Computed values

According to PBEsol+D3, CsLiTeCl6 (P312) has a ΔH_f of -1.5 eV per atom.